At the DFT-r2SCAN level, Zn2Cu4SiGeS8 (No. 5) (remark: doubtful: it includes the strain energy of another functional's geometry) shows a ΔH_mix relative to Cu2ZnGeS4 (I-4) and Cu2ZnSiS4 (I-4) of 1.145 meV/atom.